First-principles data

crystal & symmetry & case & functional & work function [eV] \\
\hline
Sr₆Ga₅N (strontium gallium nitride) & R3̄c, no. 167 & (0001) face, outermost layer half a plane of Sr, subsurface Ga & r²SCAN & 2.50 \\
Ni2GaO4 & Fd-3m & (110) surface, ending in NiGaO2 over O & r²SCAN & 5.28 \\
(101)-oriented intermetallic GdFe₄Al₈ surface & I4/mmm, no. 139 & outermost layer Al, subsurface GdFe₂Al₂ & r²SCAN & 4.03 \\
(011)-oriented Sc₃GeS₂ surface & Immm, no. 71 & outermost layer S, subsurface Sc and S & r²SCAN & 4.31 \\
NiNb₄S₈ (nickel niobium sulfide) & P6₃/mmc, no. 194 & (0001) face, outermost layer 4 S, subsurface 4 Nb & r²SCAN & 6.15 \\
CrP (chromium phosphide) & Pnma, no. 62 & (101) face, outermost layer P, subsurface CrP & r²SCAN & 5.22 \\
SrRhGe3 & I4mm & (101) surface, ending in half a plane of Sr over Ge and Rh & r²SCAN & 2.87 \\
(103)-oriented intermetallic YPd₅Al₂ surface & I4/mmm, no. 139 & outermost layer Pd, subsurface Pd and Pd & r²SCAN & 4.42 \\